Calculated properties

compound & symmetry & functional & result \\
\hline
ScCu4Ga2 & R-3m & r²SCAN & mean atoms-in-molecules (AIM) basin volume for Sc 11.9 Å³; mean atoms-in-molecules (AIM) basin volume for Cu 13.2 Å³; mean atoms-in-molecules (AIM) basin volume for Ga 18.1 Å³ \\
NaCoRuCl6 & C2 & r2SCAN+U & energy above the convex hull 14 meV atom⁻¹; density ρ 3.20 g/cm^3 \\